Calculated properties

When interstitial N in 3C-SiC (F-43m) (charge +1, 2 unpaired electrons) is calculated with PBEsol (remark: from a small supercell, whose images affect the defect strongly), the N self-force constant along the softest principal axis is 6.8 eV/Å², the middle eigenvalue of the on-site force-constant matrix of N is 28.7 eV/Å² and the on-site force constant of N along the stiffest direction is 50.9 eV/Å².